At the r2SCAN+rVV10 level, tricarbonyl(trimethylenemethane)ruthenium adsorbed on Cu(100), with half a layer of Cl in fourfold hollows (c(2×2)) (1.01 nm² cell) shows a shortest distance from the molecule's C to the surface's Cl of 3.37 Å and a net Bader charge of the adsorbed molecule of -0.01 e.